DFT results

Within ωB97M-V without VV10//ωB97X-D3(BJ), gaseous WOCl2 (name: dichlorooxotungsten) (remark: not checked against measurements; a ground state's spin is unsure) is found to have a mean static electronic polarizability ⟨α⟩ of 10.5 Å³. Within ωB97M-V without VV10//ωB97X-D3(BJ), gaseous InMe2(Me-amd) (name: (N,N'-dimethylacetamidinato)dimethylindium) (remark: not checked against measurements) is found to have a mean static electronic polarizability ⟨α⟩ of 19.2 Å³.